When triclinic C<sub>8</sub>H<sub>26</sub>Al<sub>2</sub>N<sub>4</sub> in No. 2 is calculated with r2SCAN+D4 (remark: doubtful: the cell isn't fully relaxed), the volume is 8.3 Å³/atom. We ran rVV10 on triclinic C<sub>6</sub>H<sub>4</sub>F<sub>4</sub>Br<sub>2</sub>As<sub>2</sub> in No. 2 and found that its volume is 15.7 Å³/atom. We ran PET-OMat-S (machine-learned potential) on rhombohedral Al1 As1 In4 N4 in No. 160 and found that its volume is 17.0 Å³/atom. We ran DFT (PBEsol) on rhombohedral Cd1 O4 Zn3 in No. 166 (+1% isotropic strain within the (0001) plane) and found that its volume is 10.6 Å³/atom.